DFT results

Compound, Symmetry, System, Theory, Density of states within about 0.2 eV of the Fermi level [states/eV per atom], Largest spin moment on one atom [μB], "Largest orbital moment on one atom, in size [μB]"
CsCl-type CoSi, Pm-3m, -3% biaxial strain in the (001) plane, r2SCAN+SOC, 0.429, 0.734, 0.014